DFT results

Compound & Symmetry & Case & Theory & Remark & Result \\
\hline
NaGe3P3 & Pmc21 & - & r²SCAN & - & C$_{11}$ 133 GPa; C$_{12}$ 9.4 GPa; C$_{13}$ 18.3 GPa; C$_{22}$ 44.0 GPa; C$_{23}$ 18.8 GPa; C$_{33}$ 51.8 GPa \\
double perovskite ReCoCa₂O₆ & - & - & r²SCAN+U & without LO-TO splitting & highest phonon wavenumber at q = 0 (without LO–TO splitting) 786 cm^-1 \\
ZnTeO$_{4}$ & C2/c & 300 K & r²SCAN & - & a-axis phonon thermal conductivity κ$_{ph}$ 6.8 W/m·K; phonon thermal conductivity along b 4.4 W/m·K; κ$_{L}$,c 8.4 W/m·K \\
wurtzite-stannite Cu$_{2}$ZnSiS$_{4}$ & - & - & r²SCAN & signs depend on the cell's orientation & lattice contribution to the linear electro-optic coefficient r$_{33}$ -0.70 pm/V; lattice contribution to the linear electro-optic coefficient r$_{23}$ 0.55 pm/V; lattice contribution to the linear electro-optic coefficient r$_{51}$ 0.59 pm/V; lattice contribution to the linear electro-optic coefficient r$_{42}$ 0.35 pm/V; lattice contribution to the linear electro-optic coefficient r$_{13}$ 0.12 pm/V \\
pyroxene-type BiGaO$_{3}$ & - & holes & HSE06 + spin-orbit coupling & - & 600 K Seebeck coefficient when doped to 1e+18 carriers per cubic centimeter 731 μV/K; 600 K Seebeck coefficient when doped to 1e+19 carriers per cubic centimeter 532 μV/K; 600 K Seebeck coefficient when doped to 1e+20 carriers per cubic centimeter 337 μV/K; 600 K Seebeck coefficient when doped to 1e+21 carriers per cubic centimeter 158 μV/K \\
LiHoSe$_{2}$ & R-3m & - & r²SCAN & without LO-TO splitting & highest phonon wavenumber at q = 0 (without LO–TO splitting) 251 cm^-1 \\
In$_{2}$TeO$_{6}$ & P321 & holes & r²SCAN + spin-orbit coupling & The holes are so heavy that they may hop rather than move in bands, which the calculation assumes & 600 K Seebeck coefficient when doped to 1e+18 carriers per cubic centimeter 843 μV/K; 600 K Seebeck coefficient when doped to 1e+19 carriers per cubic centimeter 645 μV/K; 600 K Seebeck coefficient when doped to 1e+20 carriers per cubic centimeter 446 μV/K; 600 K Seebeck coefficient when doped to 1e+21 carriers per cubic centimeter 248 μV/K \\
YbF$_{3}$ & Pnma & 300 K & r²SCAN & - & median mean free path of heat carriers 18 nm; median group velocity v$_{g}$ of the heat carriers 2.5 km s⁻¹; median τ of heat-carrying phonons 6.0 ps \\
BaYAlSe$_{4}$ & P2$_{1}$/m & - & HSE & - & high-frequency relative permittivity 5.68; RI 2.38; refractive index anisotropy (Δn) 0.087; sub-bandgap reflectance 0.167; electronic polarizability α$_{e}$ 28.1 Å³ per formula unit \\
MgHgCd$_{2}$S$_{4}$ & I-42m & - & r²SCAN & signs depend on the cell's orientation & SHG tensor component d$_{14}$ 17.4 pm/V \\
CaIn$_{2}$Te$_{4}$ & Cccm & - & r²SCAN+rVV10 and r²SCAN & - & Fröhlich polaron coupling constant for holes 0.930; hole polaron binding energy 18 meV; h⁺ polaron eff. mass 0.53 m₀; average longitudinal optical (LO) phonon energy 19 meV \\
LaAuGe & P6$_{3}$mc & - & r²SCAN & - & relative change in cell parameter a (%) for a relative volume change of 1% 0.18; % change in c per 1% change in cell volume 0.64 \\